Calculated properties

* LiAcIrO5 (C2/c): r2SCAN maximum spin moment within an atomic sphere 1.02 Bohr magnetons, energy of the most stable non-altermagnetic spin configuration with respect to the most stable altermagnetic one -17 meV per magnetic atom
* NiAl2O4 (Imma): r²SCAN+U maximum spin moment within an atomic sphere 1.67 Bohr magnetons
* AgMgCr2O8 (C2/m): r2SCAN maximum spin moment within an atomic sphere 0.43 Bohr magnetons
* KRhUSe3 (Cmcm): r²SCAN+rVV10 maximum spin moment within an atomic sphere 1.63 Bohr magnetons, energy of the most stable non-altermagnetic spin configuration with respect to the most stable altermagnetic one -14 meV per magnetic atom
* FrNiBr3 (P63/mmc): r²SCAN+U+rVV10 maximum spin moment within an atomic sphere 1.63 Bohr magnetons, energy of the most stable non-altermagnetic spin configuration with respect to the most stable altermagnetic one -0.8 meV per magnetic atom
* FeHCl4 (P21/m): r²SCAN+U+rVV10 maximum spin moment within an atomic sphere 3.83 Bohr magnetons
* K3PuSb2Se6 (C2/m): r²SCAN+rVV10 maximum spin moment within an atomic sphere 4.83 Bohr magnetons
* UCu4Au (F-43m): r2SCAN maximum spin moment within an atomic sphere 2.25 Bohr magnetons
* Y3Se (R-3m): r²SCAN+rVV10 maximum spin moment within an atomic sphere 0.56 Bohr magnetons
* Ta6Co16Si7 (Fm-3m): r2SCAN maximum spin moment within an atomic sphere 1.11 Bohr magnetons, energy of the most stable non-altermagnetic spin configuration with respect to the most stable altermagnetic one -14 meV per magnetic atom
* CuCo2(AsO4)2 (P-1): r²SCAN+U maximum spin moment within an atomic sphere 2.57 Bohr magnetons
* LuCmSe3 (Cmcm): r²SCAN+rVV10 maximum spin moment within an atomic sphere 6.76 Bohr magnetons